Calculations on Co2AuCuSn4 (P-3m1) with GGA-PBEsol (remark: without LO-TO splitting) yield a maximum zone-center phonon frequency (no LO-TO splitting) of 245 cm^-1.

Calculations on V3Ru5 (100) (Pbam, #55) (5.2 Å slab) with GGA-PBEsol yield a vacuum work function of 4.43 eV.